As measured, MnPd2Ge (Fm-3m) has a saturation moment per atom of 0.8 μB (L21, spontaneous magnetisation at 4.2 or 5 K).
Task: estimate the PW91 result for Heusler MnPd2Ge (Fm-3m).
Answer: magnetic moment 1.0 μ_B/atom

Task: estimate the GGA-PBEsol result for Cu2ZnSnO4 (P-3m1) (at 4 GPa).
Answer: magnetic moment 0.0 μ_B/atom

Q: What does PBE+U give for ordered In0.5Al0.5V2O4 (C2/m)?
A: The magnetic moment is 0.0 μ_B/atom.

Task: estimate the r²SCAN result for CrFePtNi (Pmm2) (-0.75% biaxial strain in the (100) plane).
Answer: magnetic moment 0.0 μ_B/atom

Task: estimate the GGA-PBE result for LaNi4Sn2 (I4/mcm).
Answer: magnetic moment 0.0 μ_B/atom

Task: estimate the SCAN result for CoAg (P63/mmc) (spins ferromagnetic).
Answer: magnetic moment 0.9 μ_B/atom

Q: What does GGA-PBE give for Cs2Ni3ZrF12 (R-3m) (remark: doubtful)?
A: The magnetic moment is 0.3 μ_B/atom.

Task: estimate the GGA-PBE result for Mn6NiGe4 (R-3m).
Answer: magnetic moment 1.3 μ_B/atom

Q: What does GGA-PBE give for MgCo4O5 (I-4)?
A: The magnetic moment is 1.2 μ_B/atom.

In experiments on unstrained FeMn2O4 (spinel), the saturation moment per atom is 0.221 μB.
Task: estimate the GGA-PBE result for FeMn2O4 (Fd-3m) (on the lattice of FeNi2O4).
Answer: magnetic moment 1.1 μ_B/atom

Q: What does PBE+U give for La3FePbO8 (Cmcm)?
A: The magnetic moment is 0.4 μ_B/atom.

Task: estimate the GGA-PBEsol result for ordered MnSe0.5Te0.5 (P3m1) (on the lattice of Zn2SeTe).
Answer: magnetic moment 2.4 μ_B/atom